Relaxed structures from a DFT study of these cases:
- tricarbonyl(1,3-cyclohexadiene)ruthenium adsorbed on a full inhibitor layer of 3-hexyne (bound by hexyne → C6H9* + ½ H2; 2.7 per nm²) on bare Cu(111)
- the reaction Ru(chd)(CO)3 → Ru(chd)(CO)2* + CO* (Ru(chd)(CO)3 = tricarbonyl(1,3-cyclohexadiene)ruthenium) at a full inhibitor layer of 3-hexyne (bound by hexyne → C6H9* + ½ H2; 2.7 per nm²) on bare Cu(111)
- tricarbonyl(1,3-cyclohexadiene)ruthenium adsorbed on a full inhibitor layer of 3-hexyne (bound by hexyne → C6H9* + ½ H2; 2.7 per nm²), less one molecule per cell, on bare Cu(111)
- the reaction Ru(chd)(CO)3 → Ru(chd)(CO)2* + CO* (Ru(chd)(CO)3 = tricarbonyl(1,3-cyclohexadiene)ruthenium) at a full inhibitor layer of 3-hexyne (bound by hexyne → C6H9* + ½ H2; 2.7 per nm²), less one molecule per cell, on bare Cu(111)
- the reaction Ru(chd)(CO)3 → Ru(CO)3* + chd* (Ru(chd)(CO)3 = tricarbonyl(1,3-cyclohexadiene)ruthenium) at a full inhibitor layer of 3-hexyne (bound by hexyne → C6H9* + ½ H2; 2.7 per nm²), less one molecule per cell, on bare Cu(111)

They can include metastable forms and reference structures, such as a clean host or a free molecule. Learned potentials proposed many of the starting structures, and made any amorphous part.

A slab (C18Cu108H27), relaxed in r2SCAN+rVV10 with the first 54 atoms held:
153
Lattice="13.0813 0 0 -6.5407 11.3288 0 0 0 25" pbc="T T F"
Cu 2.907 0 6
Cu 7.267 0 6
Cu 11.628 0 6
Cu 0.727 1.259 6
Cu 5.087 1.259 6
Cu 9.448 1.259 6
Cu -1.454 2.518 6
Cu 2.907 2.518 6
Cu 7.267 2.518 6
Cu 0.727 3.776 6
Cu 5.087 3.776 6
Cu 9.448 3.776 6
Cu -1.454 5.035 6
Cu 2.907 5.035 6
Cu 7.267 5.035 6
Cu -3.634 6.294 6
Cu 0.727 6.294 6
Cu 5.087 6.294 6
Cu -1.454 7.553 6
Cu 2.907 7.553 6
Cu 7.267 7.553 6
Cu -3.634 8.811 6
Cu 0.727 8.811 6
Cu 5.087 8.811 6
Cu -5.814 10.07 6
Cu -1.453 10.07 6
Cu 2.907 10.07 6
Cu 1.454 0 8.056
Cu 5.814 0 8.056
Cu 10.174 0 8.056
Cu -0.727 1.259 8.056
Cu 3.634 1.259 8.056
Cu 7.994 1.259 8.056
Cu 1.454 2.518 8.056
Cu 5.814 2.518 8.056
Cu 10.174 2.518 8.056
Cu -0.727 3.776 8.056
Cu 3.634 3.776 8.056
Cu 7.994 3.776 8.056
Cu -2.907 5.035 8.056
Cu 1.454 5.035 8.056
Cu 5.814 5.035 8.056
Cu -0.727 6.294 8.056
Cu 3.634 6.294 8.056
Cu 7.994 6.294 8.056
Cu -2.907 7.553 8.056
Cu 1.454 7.553 8.056
Cu 5.814 7.553 8.056
Cu -5.087 8.811 8.056
Cu -0.727 8.811 8.056
Cu 3.634 8.811 8.056
Cu -2.907 10.07 8.056
Cu 1.454 10.07 8.056
Cu 5.814 10.07 8.056
Cu 4.366 0.001 10.102
Cu 2.191 1.231 10.108
Cu 6.521 1.245 10.123
Cu 10.899 1.241 10.078
Cu 0.016 2.506 10.112
Cu 4.38 2.533 10.128
Cu 8.734 2.501 10.076
Cu -2.152 3.773 10.112
Cu 2.165 3.763 10.088
Cu 6.536 3.772 10.071
Cu 0.001 5.022 10.149
Cu 4.319 5.042 10.128
Cu 8.709 5.013 10.105
Cu -2.166 6.257 10.095
Cu 2.171 6.293 10.086
Cu 6.529 6.276 10.136
Cu 0.003 7.531 10.103
Cu 4.359 7.527 10.118
Cu 8.692 7.527 10.111
Cu -2.191 8.803 10.079
Cu 2.169 8.82 10.075
Cu 6.54 8.776 10.108
Cu -4.357 10.067 10.107
Cu -0.029 10.083 10.117
Cu 4.352 10.065 10.078
Cu 2.141 11.323 10.125
Cu 6.53 11.302 10.08
Cu 0.752 1.168 12.116
Cu 9.473 1.246 12.126
Cu 11.637 2.434 12.105
Cu 2.914 2.513 12.089
Cu 7.314 2.515 12.067
Cu 9.486 3.728 12.115
Cu -3.595 6.249 12.095
Cu -1.467 7.535 12.084
Cu 2.879 7.62 12.11
Cu -3.666 8.753 12.105
Cu 0.721 8.825 12.086
Cu 5.047 8.85 12.099
Cu -5.805 10.053 12.113
Cu 2.9 10.086 12.13
Cu 5.093 11.303 12.134
Cu 5.081 1.383 12.222
Cu 0.727 3.615 12.221
Cu 5.118 3.871 12.165
Cu 2.806 5.039 12.177
Cu 7.358 4.959 12.161
Cu 4.959 6.344 12.236
Cu 0.748 6.399 12.188
Cu 7.246 7.551 12.243
Cu -1.516 9.961 12.175
Cu -3.577 11.309 12.197
Cu 7.27 -0.001 12.251
Cu -1.452 5.01 12.275
C 5.757 0.217 13.737
C 0.049 4.782 13.711
C 1.379 5.088 13.666
C 5.989 5.064 13.683
C -2.112 11.252 13.673
C 6.319 6.372 13.761
C 6.961 0.07 14.395
C -1.117 4.904 14.441
C 6.976 7.428 14.364
H 6.41 8.342 14.537
H 7.57 0.956 14.565
H -1.721 4.015 14.603
H 4.887 3.555 14.741
H 2.933 7.182 14.735
H -3.934 10.816 14.741
H 0.198 9.308 14.843
C 5.757 4.197 14.911
H 3.131 4.72 14.872
H 8.726 6.308 14.867
H -1.02 7.011 14.889
H 3.031 1.949 14.987
H 6.607 3.502 14.953
C 2.143 5.173 14.98
H -4.143 8.058 15.01
C -2.932 11.197 14.958
C 8.234 7.237 15.165
H 1.815 9.949 15.167
C 0.748 10.179 15.211
C -1.356 6.078 15.35
C 2.302 6.623 15.435
H 1.337 7.129 15.483
H -2.409 6.18 15.6
H -2.448 10.468 15.622
C 3.502 1.218 15.655
H 1.605 4.596 15.742
H 4.489 1.593 15.932
C 5.623 4.948 16.228
H 4.86 5.725 16.161
H 8.009 7.185 16.237
H -0.802 5.947 16.288
H 0.479 10.338 16.263
H 2.763 6.667 16.425
H 6.561 5.427 16.506
H 2.893 1.141 16.558
H 5.342 4.261 17.03
